Computed values

With evGW@r2SCAN, we obtain for SnPbGe4Si10 (space group #38) ((010)-plane biaxial strain: +0.75%) a theoretical band gap of 0.7 eV. With DD-r2SCANH, we obtain for LuAlH6 (space group #166) (under 4 GPa pressure) a theoretical band gap of 3.4 eV. Calculations on Ti5MoRu4 (space group #123) (strained +4.5% in shear between [001] and [110]) with HSE06 yield a theoretical band gap of 0.0 eV. With r2SCAN+D3(BJ), we obtain for As10Te3 (space group #166) (under 3 GPa pressure) a theoretical band gap of 0.0 eV. Calculations on BaLa5O8 (space group #82) with HSE06 yield a theoretical band gap of 0.0 eV. Calculations on LaPd2SbAs (space group #129) with HSE12s yield a theoretical band gap of 0.0 eV. Calculations on RbAgF6 (space group R-3) with r2SCAN+rVV10 yield a theoretical band gap of 1.9 eV. Calculations on RhCo6Al (space group #187) with HSE06 yield a theoretical band gap of 0.0 eV. Calculations on NaAlAs (space group C2/m) (on the lattice of NaInAs) with HSE06 yield a theoretical band gap of 0.2 eV. With HSE06, we obtain for TiNb4C4 (space group #87) (ε_[110] = +2%, uniaxial) a theoretical band gap of 0.0 eV. With PBEsol, we obtain for ordered LaTiHf0.5Zr0.5Pt2 (space group #21) (in the La2Sc2HfZrPt4 lattice) a theoretical band gap of 0.0 eV. Calculations on Sn4Se3SC4N4F4 (space group Pm) with evGW0@r2SCAN yield a theoretical band gap of 4.2 eV. With HSE06, we obtain for Cd8Pb (space group I4/mmm) a theoretical band gap of 0.0 eV. With HSE06, we obtain for germanium diphosphide (space group #205) a theoretical band gap of 0.0 eV. Calculations on Cu2MgCl4 (space group #5) with PBEsol yield a theoretical band gap of 1.6 eV. With PBE0, we obtain for Mg3In2P4 (space group C2/c) (at 6 GPa) a theoretical band gap of 2.2 eV.